Calculated properties

Calculations on Au2SiP2 in Cmcm with PBE yield a density ρ of 7.963 g/cm3, an average nearest-neighbour interatomic distance of 2.317 angstrom, a lattice parameter along the a axis of 3.156 angstrom, a unit cell dimension b of 11.35 angstrom, a cell length c of 11.27 angstrom and an average distance from Si to its 9 nearest neighbors of 3.210 angstrom.

Calculations on ordered Ta₀.₅Nb₀.₅WS₀.₅Se₃.₅ in Pm, monoclinic with r2SCAN+D3(BJ) yield an average distance from Nb to its 6 nearest neighbors of 2.579 angstrom and an average distance from Ta to its 6 nearest neighbors of 2.569 angstrom.

With PBEsol, we obtain for an Al(Cd) center in CaCdGeP₂ in P6₃mc, hexagonal (1 in 6) a ΔE_sub of -1.1 eV.

With PBE+D3(BJ), we obtain for ordered BeBr₀.₅Cl₁.₅ in Cm, monoclinic an average volume per atom of 23 Å3/atom.

With PBEsol, we obtain for a V(Nb)⁰ center in Ta₂NbN₃ in P6̄, hexagonal (36-atom cell, from the pure elements) a defect formation enthalpy ΔHf of 4.4 eV.

With PBE0@PBE, we obtain for YTaO₄ (yttrium orthotantalate) in P2₁, monoclinic a computed band-gap energy of 5.8 eV. Experiment gives YTaO4 (phase not stated) an optical gap of 5.2 eV (luminescence excitation spectrum).

With LDA, we obtain for the (100) surface plane of ordered PtGe₀.₅Si₀.₅ in Pmn2₁, orthorhombic (7.3 Å film) a density of states within about 0.2 eV of the Fermi energy of 0.414 states/eV per atom.

Calculations on a sheet of VHfS4 in P2/m (1 layer) with PBE+D3(BJ) yield a net spin moment of 0.2 μB/atom.